ZrF$_4$ (P2$_1$/c) / HSE06 / high-frequency dielectric constant: 2.58 / refractive index: 1.60 / birefringence: 0.031 / normal-incidence reflectivity from ε$_∞$: 0.054 / electronic polarizability: 4.94 Å³ per formula unit [experimental value: ZrF4 (phase not stated): refractive index 1.59 (monoclinic)]
YPdTeO6 (P-31c) / r2SCAN and HSE06 / high-frequency dielectric constant: 4.50 / ε$_0$ − ε$_∞$: 8.35 / refractive index: 2.12 / birefringence: 0.313 / normal-incidence reflectivity from ε$_∞$: 0.129 / electronic polarizability: 14.8 Å³ per formula unit
Sr$_2$Bi$_2$O$_5$ (P2$_1$/m) / r2SCAN / high-frequency dielectric constant: 4.13 / ε$_0$ − ε$_∞$: 5.24 / refractive index: 2.03 / birefringence: 0.166 / normal-incidence reflectivity from ε$_∞$: 0.116 / electronic polarizability: 20.8 Å³ per formula unit
Ba$_3$WO$_6$ (Fm-3m) / HSE06 / high-frequency dielectric constant: 3.97 / refractive index: 1.99 / birefringence: 0.000 / normal-incidence reflectivity from ε$_∞$: 0.110 / electronic polarizability: 20.6 Å³ per formula unit
Sr2CoGe2O7 (P-421m) / r2SCAN+U and HSE06 / high-frequency dielectric constant: 2.98 / ε$_0$ − ε$_∞$: 6.11 / refractive index: 1.73 / birefringence: 0.013 / normal-incidence reflectivity from ε$_∞$: 0.071 / electronic polarizability: 16.9 Å³ per formula unit
SrWF$_5$ (C2/c) / r2SCAN+U and HSE06 / high-frequency dielectric constant: 2.16 / ε$_0$ − ε$_∞$: 2.75 / refractive index: 1.47 / birefringence: 0.020 / normal-incidence reflectivity from ε$_∞$: 0.036 / electronic polarizability: 8.22 Å³ per formula unit
CuAl$_2$Cr$_3$Se$_8$ (R3m) / r2SCAN and PBEsol+U / high-frequency dielectric constant: 12.2 / ε$_0$ − ε$_∞$: 2.67 / refractive index: 3.49 / birefringence: 0.003 / normal-incidence reflectivity from ε$_∞$: 0.307 / electronic polarizability: 54.4 Å³ per formula unit
gammaII-Li$_2$MnSiO$_4$ / r2SCAN+U and HSE06 / high-frequency dielectric constant: 2.82 / ε$_0$ − ε$_∞$: 3.61 / refractive index: 1.68 / birefringence: 0.045 / normal-incidence reflectivity from ε$_∞$: 0.064 / electronic polarizability: 7.61 Å³ per formula unit
In2GaAlTe4 (C2) / HSE06 / high-frequency dielectric constant: 13.3 / refractive index: 3.65 / birefringence: 1.026 / normal-incidence reflectivity from ε$_∞$: 0.325 / electronic polarizability: 49.9 Å³ per formula unit
Ba$_4$Bi$_2$O (I4mm) / r2SCAN and r2SCAN+rVV10 / high-frequency dielectric constant: 8.85 / ε$_0$ − ε$_∞$: 13.5 / refractive index: 2.97 / birefringence: 0.108 / normal-incidence reflectivity from ε$_∞$: 0.247 / electronic polarizability: 44.8 Å³ per formula unit
CsCu$_2$Sc$_3$Te$_6$ (C2/m) / r2SCAN and r2SCAN+rVV10 / high-frequency dielectric constant: 10.6 / ε$_0$ − ε$_∞$: 8.47 / refractive index: 3.26 / birefringence: 0.329 / normal-incidence reflectivity from ε$_∞$: 0.281 / electronic polarizability: 63.3 Å³ per formula unit
FeGe$_4$P$_4$ (P1) / HSE06 / high-frequency dielectric constant: 14.2 / refractive index: 3.76 / birefringence: 0.202 / normal-incidence reflectivity from ε$_∞$: 0.336 / electronic polarizability: 30.3 Å³ per formula unit
Mg$_3$Al$_2$Se$_6$ (R3) / r2SCAN and r2SCAN+rVV10 / high-frequency dielectric constant: 4.65 / ε$_0$ − ε$_∞$: 2.60 / refractive index: 2.16 / birefringence: 0.015 / normal-incidence reflectivity from ε$_∞$: 0.134 / electronic polarizability: 37.5 Å³ per formula unit
SrNb2O6 (P21/c) / r2SCAN / high-frequency dielectric constant: 4.72 / ε$_0$ − ε$_∞$: 27.3 / refractive index: 2.17 / birefringence: 0.178 / normal-incidence reflectivity from ε$_∞$: 0.136 / electronic polarizability: 15.8 Å³ per formula unit
CaCrB3O7 (Cmme) / HSE06 / high-frequency dielectric constant: 3.36 / refractive index: 1.83 / birefringence: 0.126 / normal-incidence reflectivity from ε$_∞$: 0.086 / electronic polarizability: 11.0 Å³ per formula unit
MnB$_2$S$_4$O$_{16}$ (P2$_1$/c) / r2SCAN+U and HSE06 / high-frequency dielectric constant: 2.40 / ε$_0$ − ε$_∞$: 2.76 / refractive index: 1.55 / birefringence: 0.024 / normal-incidence reflectivity from ε$_∞$: 0.046 / electronic polarizability: 21.4 Å³ per formula unit